First-principles data

* orthorhombic CsBC7 (Amm2): PET-OMAD-S (machine-learned potential) average volume per atom 14.6 Å³/atom